Simulation summary

r2SCAN+rVV10 run on orthorhombic Ba3Pd2Bi7 [Cmmm, no. 65] finished: mean net atomic charge of Ba from Bader analysis = 1.25 e, mean net atomic charge of Pd from Bader analysis = -0.62 e, mean net atomic charge of Bi from Bader analysis = -0.36 e
r2SCAN+rVV10 run on triclinic C4H16B5NO11 [P1, no. 1] finished: per-atom electron population of the occupied C(2p) states = 3.0, carbon 2p band centre (filled states only, valence band top at zero) = -3.83 eV, per-atom electron population of the occupied H(1s) states = 0.6, hydrogen 1s band centre (filled states only, valence band top at zero) = -5.29 eV, per-atom electron population of the occupied B(2p) states = 1.1, boron 2p band centre (filled states only, valence band top at zero) = -5.01 eV
r2SCAN meta-GGA run on YPb3 [Pm-3m] finished: per-atom electron population of the occupied Y(4d) states = 2.0, Y 4d-band center vs. E_F (occupied states) = -2.44 eV, per-atom electron population of the occupied Pb(6s) states = 1.7, Pb 6s-band center vs. E_F (occupied states) = -8.52 eV, per-atom electron population of the occupied Pb(6p) states = 2.4, Pb 6p-band center vs. E_F (occupied states) = -2.77 eV
r2SCAN+U run on triclinic CuMn2CrO6 [P1, no. 1] finished: net magnetization = 0.90 Bohr magnetons per atom
r2SCAN+rVV10 run on monoclinic GdIrCl6 [C2, no. 5] finished: nearest-neighbour Ir–Cl distance = 2.36 Å, nearest-neighbour Gd–Cl distance = 2.66 Å
r2SCAN meta-GGA run on tetragonal Ca2Zn4SnGe3 [P-4m2, no. 115] finished: electric field gradient V_zz at Ca = 1.11 ×10²¹ V/m², Ca-site field-gradient asymmetry parameter = 0.10, Ca quadrupolar coupling constant C_Q (absolute value) = 1.09 MHz, frequency of the uppermost Ca NQR line = 0.234 MHz, electric field gradient V_zz at Sn = -14.7 ×10²¹ V/m², Sn-site field-gradient asymmetry parameter = 0.00
HSE06 hybrid DFT run on orthorhombic NaLiSnBr4 [Imma, no. 74] finished: calculated E_gap = 3.34 eV
r2SCAN+U run on monoclinic NiFe(PO4)2 [P21/m, no. 11] finished: ΔE to next VB (same spin) = 0.00 eV
r2SCAN meta-GGA run on cubic K2NaMgF6 [Fm-3m, no. 225] finished: net magnetization = 0.10 Bohr magnetons per atom
r2SCAN meta-GGA run on tetragonal MgPd15Bi4 [P4/mmm, no. 123] finished: average volume of magnesium atoms by Bader partitioning = 5.6 Å^3, average volume of palladium atoms by Bader partitioning = 17.1 Å^3, average volume of bismuth atoms by Bader partitioning = 18.6 Å^3
r2SCAN+rVV10 run on monoclinic K2CrNp2S6 [C2/m, no. 12] finished: neptunium 5f band centre (filled states only, valence band top at zero) = -0.96 eV, per-atom electron population of the occupied S(3p) states = 4.7, sulfur 3p band centre (filled states only, valence band top at zero) = -3.08 eV
r2SCAN+U run on monoclinic TlPuBr5 [C2/c, no. 15] finished: nearest-neighbour Pu–Br distance = 2.70 Å, nearest-neighbour Tl–Br distance = 3.31 Å